DFT results

formula  space group  system  functional  remark  result
2H-MoSe2  P6_3/mmc  point defect Bi(Mo)  r2SCAN+rVV10  -  minimum Bi–Se interatomic distance in charge state +1 2.72 angstrom; off-centre displacement of the Bi atom at charge +1 0.07 angstrom; minimum Bi–Se interatomic distance in charge state -2 2.75 angstrom; off-centre displacement of the Bi atom at charge -2 0.15 angstrom
ordered Mg0.25Zn0.75Se  P-43m  point defect Bi(Mg), alloy with an ordered atomic arrangement  HSE06  this charge state isn't settled  minimum Bi–Se interatomic distance in charge state +2 2.72 angstrom; off-centre displacement of the Bi atom at charge +2 0.01 angstrom